Formula  Space group  Case  Theory  Remark  Result
monoclinic Al2Cu2Se3Te  Pm, monoclinic  -  rev-vdW-DF2  -  mean Cu-site bond distance (CN = 4) 2.500 Å
CsKAl2Pb2  P4mm  -  HSEsol  doubtful: the k-mesh, or the interpolation on it, may be too coarse  DOS near E_F (about ±0.2 eV) 0.096 states/eV per atom
rhombohedral Fe4Ga2Ni  R-3m, rhombohedral  -0.75% biaxial strain parallel to (0001)  PBEsol+DMFT  -  calculated bandgap energy 0.0 eV
C4Br2F6Te  C2/c  -  r2SCAN+D3(BJ)  -  calculated bandgap energy 2.8 eV